When BiCu₂CeO₂Se₂ [P4mm] is calculated with HISS, the net spin moment is 0.12 μB per atom. When Al₄Ga₂N₃As₃ [P3m1] (uniaxial strain ε = +0.8% along [11̄00]) is calculated with DFT (LDA), the DOS near EF (about ±0.4 eV) is 0.103 states/eV per atom. When Co₆RhRu [Pmm2] is calculated with DFT (PBEsol), the net spin moment is 1.10 μB per atom. We ran DFT (r2SCAN) on Ag₂RuO₂F₄ [C2/m] ((010)-plane biaxial strain: -1%) and found that its first-shell F bond distance (max.) is 1.978 Å and its lattice strain perpendicular to the (010) planes is 0.925 %. When WVTa₄ [C2/m] ([010], [001] shear strain component = +1.5%) is calculated with vdW-DF2, the calculated Eg is 0.00 eV. When C₅H₁₀N₂O₅ [C2/c] (at a pressure of 1 GPa) is calculated with vdW-DF2, the calculated Eg is 4.67 eV. We ran GAM on LaY2Co4Ga2 [C2/m] (+0.75% uniaxial strain along [001]) and found that its DOS near EF (about ±0.2 eV) is 1.050 states/eV per atom, its spin polarization near EF is -37.72 % and its maximum spin magnetic moment on a single atom is 1.373 μ_B. We ran SCAN on Cd₂Au₂ScY [P4/mmm] ((110)-plane biaxial strain: +3%) and found that its DOS near EF (about ±0.2 eV) is 0.465 states/eV per atom.